Computed values

formula  symmetry  functional  result
Sb₅P₆O₂₄  P1, No. 1  r2SCAN  shortest P–O bond length 1.51 angstrom; shortest Sb–O bond length 1.94 angstrom
CsBrF  I4/mmm, No. 139  r²SCAN+rVV10  NN Br–Br separation 2.39 angstrom; shortest Br–F bond length 2.47 angstrom; shortest Cs–F bond length 2.91 angstrom
Ir₅Zr  Cmmm, No. 65  r2SCAN  NN Ir–Ir separation 2.69 angstrom; shortest Zr–Ir bond length 2.76 angstrom
InRu₄Nb₃  R3̄m, No. 166  r2SCAN  shortest Nb–Ru bond length 2.66 angstrom; shortest Ru–In bond length 2.78 angstrom
ScBaCsBr₆  P3̄1c, No. 163  r²SCAN+rVV10  shortest Sc–Br bond length 2.66 angstrom; shortest Ba–Br bond length 3.21 angstrom; shortest Cs–Br bond length 3.53 angstrom
InYTe₂  P2/m, No. 10  r²SCAN+rVV10  shortest Y–Te bond length 3.08 angstrom; shortest In–Te bond length 3.16 angstrom
In₂AgLiS₄  I4̄, No. 82  r2SCAN  shortest Li–S bond length 2.45 angstrom; shortest In–S bond length 2.47 angstrom; shortest Ag–S bond length 2.56 angstrom
Pd4Cu  I4/mmm  r2SCAN  shortest Pd–Cu bond length 2.61 angstrom; NN Pd–Pd separation 2.76 angstrom
Na₃VCO₇P  P2₁/m, No. 11  r²SCAN+U  shortest C–O bond length 1.28 angstrom; shortest P–O bond length 1.53 angstrom; shortest V–O bond length 2.11 angstrom; shortest Na–O bond length 2.30 angstrom
NpY₂Li₃Te₆  C2/m, No. 12  r²SCAN+rVV10  shortest Li–Te bond length 3.00 angstrom; shortest Y–Te bond length 3.08 angstrom; shortest Np–Te bond length 3.14 angstrom
Zn₄RbAs₂P  P4/mmm, No. 123  r2SCAN  shortest Zn–As bond length 2.48 angstrom; shortest Zn–P bond length 2.58 angstrom; shortest Rb–As bond length 3.64 angstrom
SrBi2PdO6  R3  r2SCAN  shortest Pd–O bond length 1.97 angstrom; shortest Bi–O bond length 2.35 angstrom; shortest Sr–O bond length 2.35 angstrom